## TiMoTe4 [P21/m]
DFT (LDA) results
volume per atom: 25.0 Å³ per atom